Computed values

Formula	Symmetry	Case	Method	Long-time d-shell moment in the paramagnet (maximum over sites) [μ_B]	Instantaneous d-shell moment (maximum over sites) [μ_B]
Na2NiO3	C2/m	lattice fixed to that of Na2PdO3	PBEsol+DMFT	0.000	1.218